First-principles data

- C on Si's site near the interface of nitrided SiO2 on the polar faces of 4H-SiC, 3.2 Å into the 4H-SiC from interface 1, the Si face, (0001), of 4H-SiC against nitrided SiO2, at a site bonded to 4 C: HSE06 hybrid DFT (remark: one site in one model; this method missed its lab check) +1/0 CTL referenced to the 4H-SiC VBM 0.51 eV, EC − E(+1/0) for 4H-SiC 2.63 eV, E(+1/0) − EV, with EV of amorphous SiO2 3.03 eV, Ec − E(+1/0), amorphous SiO2 4.44 eV, 0/-1 CTL referenced to the 4H-SiC VBM 2.74 eV, EC − E(0/-1) for 4H-SiC 0.40 eV
- extra carbon atom in an interstitial position near the Al2O3/SiC(0001) boundary (4H polytype), 2.8 Å into the amorphous Al2O3 from interface 1, the Si face, (0001), of 4H-SiC against Al2O3, bonded to 1 Al + 2 O at charge +2, bonded to 2 Al + 1 H + 1 O at charge -2: TASK (remark: one site in one model; a metastable level in HSE06; its rebonding leaves an atom further out short of a bond; the defect moves or rebonds away from this site; the same calculation in HSE06 missed its lab check) +1/0 CTL referenced to the 4H-SiC VBM 0.53 eV